Computed values

SnPbTe2 (space group P4/mmm)
functional: DFT (LDA)
energy of mixing from PbTe and SnTe in the Fm-3m structure: 6.479 meV/atom